Calculated properties

formula & case & theory & remark & ΔBE(Al 2p3/2) vs. the substrate peak [eV] \\
\hline
clean (0001) face of Al$_{2}$O$_{3}$ in the alpha phase & surface Al atom (bonded to 3 O, and to Cl of the adsorbate; 0.2 Å above the adsorbate-free surface's top heavy atom; one of 2 alike) beside intact adsorbed Si2Cl6, adsorbed at an areal density of 0.73/nm² & PBEsol ΔSCF on r²SCAN+rVV10 geometries & its lab check passed, but had no case like this; at best metastable, as a reacted form is lower & 0.21 \\